DFT results

| compound | symmetry | functional | result |
|---|---|---|---|
| CoSi2 on Si, type A, 1/3 B in plane 2, doped to 3 × 10²⁰ cm⁻³ | - | VASP (PBE) | Fermi level's depth in the slab's own bands 0.00 eV; log10 of the n-type contact resistivity -9.03 Ω cm²; log10 of the p-type contact resistivity -8.95 Ω cm² |
| BaBe₂N₂ | I4/mcm, No. 140 | r2SCAN meta-GGA | volume 13.4 Å³/atom |